Q: What does PBEsol on HSE06 geometries give for the model's only Si atom bonded to two Si, one H and one O in the Si in a stack of SiO2 on Si(001) (remark: atoms' shifts narrowly missed their lab check; one small model of the interface; the frozen core made Si's shifts 12% too large in test molecules)?
A: The initial-state Si 2p binding-energy shift (relative to the mean line inside the Si) is 0.25 eV.

Task: estimate the PBEsol on HSE06 geometries result for the model's only Si atom bonded to three O and one H in the amorphous SiO2 in a stack of SiO2/Si0.5Ge0.5(001) system with the in-plane lattice parameter fixed to that of Si (remark: atoms' shifts narrowly missed their lab check; one small model of the interface; the alloy is an ordered stand-in; the frozen core made Si's shifts 12% too large in test molecules; includes this model's interface dipole).
Answer: initial-state Si 2p binding-energy shift (relative to the mean line inside the Si0.5Ge0.5) 1.06 eV